DFT results

Crystal, System, Functional, Remark, Result
bare Ta(110), "surface Ta atom (bonded to H and 10 Ta; level with the adsorbate-free surface's top heavy atom; one of 2 alike) beside reacted OH (split into O (on Ta) and H (on Ta)), coverage 0.81 per nm²", RPBE ΔSCF on r²SCAN+rVV10 geometries, other products may be lower, "Ta 4f7/2 binding energy (referenced to the Fermi level, calibrated to one measured line) 21.98 eV; binding energy offset of the tantalum 4f7/2 photoemission peak from the substrate's own peak 0.42 eV"
"bare θ-TaN(0001), ending in Ta", "surface Ta atom (bonded to H and 3 N, and to O of the adsorbate; level with the adsorbate-free surface's top heavy atom; one of 2 alike) beside reacted EtOH (split into C2H5O (on Ta) and H (on Ta)), coverage 1.12 × 10¹⁴ cm⁻²", r²SCAN ΔSCF on r²SCAN+rVV10 geometries, "its lab check passed, but had no case like this; the surface is metastable, as it has a lower form; its calibration, in a metal, may not carry over; other products may be lower", "Ta 4f7/2 binding energy (referenced to the Fermi level, calibrated to one measured line) 23.05 eV"